ωB97X-D3(BJ) predicts that gaseous ZrCl3(hfac)⁻ (doublet, anion of: trichloro(hexafluoroacetylacetonato)zirconium) has a Hirshfeld charge on the Zr atom of 0.65 e, a least positive Hirshfeld charge on one Cl atom of -0.32 e, a most positive Hirshfeld charge on one Cl atom of -0.27 e, a Hirshfeld charge on the hexafluoroacetylacetonato ligand of -0.78 e, a Hirshfeld spin population on the Zr atom of 0.05 and a Hirshfeld spin population on each Cl atom of 0.01.